Computed values

GW (G₀W₀@PBE) gives rock-salt NaBr (space group Fm-3m) (at 6 GPa) a calculated min. direct gap of 7.230 eV. When NaBr (NaCl structure, Fm-3m) at ambient pressure is measured, the band gap is 7.5 eV (approximate value).